Computed values

| crystal | space group | functional | result |
|---|---|---|---|
| Hf2MoPt | Fm-3m | r2SCAN | density of states at the Fermi energy 0.33 per eV per atom |
| Cr$_3$W$_2$B$_4$ | No. 14 | r2SCAN | Bader volume averaged over W sites 12.8 Å3; Bader volume averaged over Cr sites 8.5 Å3; Bader volume averaged over B sites 8.6 Å3 |